GGA-PBE predicts that NbV2IrO8 (C2/m, monoclinic) has a density of 6.623 g/cm³, a mean distance to the nearest neighbour of 1.955 Å, a lattice constant a of 9.418 Å, a lattice constant b of 5.789 Å, a lattice constant c of 4.737 Å and a β of the conventional cell of 91.00 °.

GLLB-SC gives GeSiO4 (Fmmm, orthorhombic) (4 GPa) (remark: doubtful) a hole mass (harmonic mean over directions) of 2.136 m_e.

GGA-PBE gives IrSnO4 (Cmmm) (+3% biaxial strain in the (100) plane) a volume of 12.5 Å³ per atom.

GGA-PBE gives S (Pm-3m) a lattice constant a of 2.577 Å, a density of 3.110 g/cm³, a mean distance to the nearest neighbour of 2.577 Å, a shortest distance from S to its first shell of neighbours of 2.577 Å and a longest distance from S to its first shell of neighbours of 2.577 Å. In experiments on S (octahedral (orthorhombic), Fddd), the density is 2.07 g/cm³ (273 K).